Simulation summary

Formula & Symmetry & Functional & Result & expt. \\
\hline
CsBeH3 & Immm, No. 71 & r2SCAN+rVV10 & density 2.58 g/cm³; cohesive energy 2.68 eV/atom & - \\
rock-salt thallium chloride & Fm-3m, No. 225 & r2SCAN, of the electrons alone, at long wavelengths & birefringence 0.000; refractive index 2.049 & TlCl (cubic, Pm-3m): refractive index 2.247 (at 589 nm) \\
SrInCl3 & Cmc21, No. 36 & r2SCAN+rVV10 & volume 30.2 Å³ per atom & - \\
Ca2RhBN2 & P4/mmm, No. 123 & DFT (r2SCAN) & calculated band gap 0.00 eV & - \\